Computed values

When CuPt-ordered GaAlAs2 in R3m is calculated with LDA, the hole conductivity effective mass (directional harmonic mean) is 0.219 m₀. We ran GGA-PBE on FeMo in P4/nmm (2 + 2 superlattice) (remark: not the ground state) and found that its crystallographic density D_x is 9.181 g/cc, its avg. NN distance r_NN is 2.580 Å, its lattice constant a is 3.077 Å, its c-axis length is 5.800 Å, its mean nearest-neighbour (NN) distance of molybdenum for a coordination number of 8 is 2.651 Å and its mean nearest-neighbour (NN) distance of iron for a coordination number of 8 is 2.580 Å. In experiments on FeMo (P42/mnm), the density is 9 g/cm³. We ran GGA-PBE on CuNiInSb in P21 (2 + 2 superlattice) (remark: doubtful: the result may have an error that comes from the set-up or the analysis) and found that its mean nearest-neighbour (NN) distance of copper for a coordination number of 9 is 2.820 Å. We ran SCAN on InGaSb2 in P3m1 (4 + 4 superlattice) (remark: doubtful: it includes the strain energy of another functional's geometry) and found that its ΔE_f is -0.13 eV/atom. We ran LDA on CoRhNi2Cu2 in P3m1 (2 + 2 superlattice) (remark: doubtful: it includes the strain energy of another functional's geometry) and found that its ΔE_f is 0.10 eV/atom. We ran GFN1-xTB (tight binding) on Al2Ga2P3As in Pm (2 + 2 superlattice) and found that its volume is 22.0 Å³/atom. When an isolated sheet of indium monosulfide (InS) (two layers, turned 180°, S over S) is calculated with optB88-vdW, the electron affinity is 5.25 eV. When TiVGe2Si2 in P2 (2 + 2 superlattice) is calculated with GGA-PBE, the volume is 14.5 Å³/atom. We ran GGA-PBE on TmFe2Ge2 in I4/mmm (remark: doubtful: the run may have ended in a false, metastable or unconverged electronic or spin state) and found that its ΔE_f is -0.37 eV/atom. We ran PBE+D3(BJ) on an isolated sheet of ZrSeTe (two layers, turned 180°, Te over a hollow) (remark: doubtful: the smearing may have much effect on the result) and found that its IP is 5.32 eV. When NaLiNb2O6 in R3 is calculated with PBE0@PBE, the calculated energy gap is 5.78 eV. When PtNiSiGe in Pm (1 + 1 superlattice) is calculated with LDA, the crystallographic density D_x is 10.66 g/cc, the avg. NN distance r_NN is 2.361 Å, the lattice constant a is 5.377 Å, the unit cell dimension b is 3.523 Å, the c-axis length is 5.829 Å and the cell angle beta (conventional cell) is 90.70 °.